* VSi2C3 in #36: DFT (PBEsol) net spin moment 0.14 μ_B/atom
* Co7Pd in P-6m2, +1% biaxial strain in the (10-10) plane: TM net spin moment 1.51 μ_B/atom
* SrMgCoGa2 in #123, AFM stacking of FM (110) layers: DFT (r2SCAN) net spin moment 0.00 μ_B/atom
* SmSF in #129, at 16 gigapascals: mTASK net spin moment 1.67 μ_B/atom